Calculated properties

Task: estimate the r2SCAN+rVV10 result for RbEuGaTe3 (Cmcm).
Answer: shortest Ga–Te distance 2.61 Å, shortest Eu–Te distance 3.21 Å and shortest Rb–Te distance 3.68 Å

Task: estimate the DFT (r2SCAN) result for LiTaO3 (R3m).
Answer: shortest Ta–O distance 1.89 Å and shortest Li–O distance 2.03 Å

Task: estimate the DFT (r2SCAN) result for Ag3Au2 (Immm).
Answer: dNN(Ag–Ag) 2.89 Å and shortest Ag–Au distance 2.89 Å

Q: What does DFT (r2SCAN) give for BaAu2InSn (P4/nmm)?
A: The shortest Au–In distance is 2.76 Å, the shortest Au–Sn distance is 2.83 Å and the shortest Ba–Au distance is 3.64 Å.

Q: What does r2SCAN+rVV10 give for Rb2Pu2VSe6 (C2/m)?
A: The shortest V–Se distance is 2.65 Å, the shortest Pu–Se distance is 2.83 Å and the shortest Rb–Se distance is 3.39 Å.

Task: estimate the r2SCAN+rVV10 result for Cm(H2PO2)3·H2O (P-1).
Answer: shortest H–O distance 0.98 Å, shortest H–P distance 1.41 Å, shortest P–O distance 1.51 Å and dNN(Cm–O) 2.38 Å

Q: What does DFT (r2SCAN) give for Na2LaIrH8 (P-3m1)?
A: The shortest Ir–H distance is 1.67 Å, the shortest Na–H distance is 2.24 Å and the shortest La–H distance is 2.56 Å.

Q: What does DFT (r2SCAN) give for K2HgCdF6 (P21/c)?
A: The shortest Cd–F distance is 2.22 Å, the shortest Hg–F distance is 2.29 Å and the shortest K–F distance is 2.63 Å.

Q: What does DFT (r2SCAN) give for Li3Mg5GeSb3 (R3m)?
A: The shortest Mg–Ge distance is 2.71 Å, the shortest Li–Ge distance is 2.73 Å, the shortest Li–Sb distance is 2.84 Å and the shortest Mg–Sb distance is 2.84 Å.

Q: What does r2SCAN+U give for MgFeTiO4 (P41)?
A: The shortest Ti–O distance is 1.88 Å, the shortest Mg–O distance is 1.97 Å and the shortest Fe–O distance is 2.03 Å.

Task: estimate the DFT (r2SCAN) result for HfTaSnC (P-3m1).
Answer: shortest Ta–C distance 2.20 Å, shortest Hf–C distance 2.27 Å and shortest Ta–Sn distance 2.96 Å

Q: What does r2SCAN+rVV10 give for Sc3AlTe6 (Cmc21)?
A: The shortest Al–Te distance is 2.60 Å and the shortest Sc–Te distance is 2.91 Å.

Task: estimate the DFT (r2SCAN) result for Y2Rh2Zn3 (C2/m).
Answer: shortest Rh–Zn distance 2.54 Å and shortest Y–Rh distance 2.80 Å

Task: estimate the r2SCAN+U result for MgCoGeO4 (Imma).
Answer: shortest Ge–O distance 1.85 Å, shortest Mg–O distance 1.96 Å and shortest Co–O distance 2.05 Å

Q: What does DFT (r2SCAN) give for Ba8RhPd3 (C222)?
A: The shortest Ba–Rh distance is 3.06 Å and the shortest Ba–Pd distance is 3.16 Å.

Task: estimate the r2SCAN+rVV10 result for Tl2InSn2Cl7 (Imm2).
Answer: shortest Sn–Cl distance 2.49 Å, shortest Tl–Cl distance 2.98 Å and shortest In–Cl distance 3.19 Å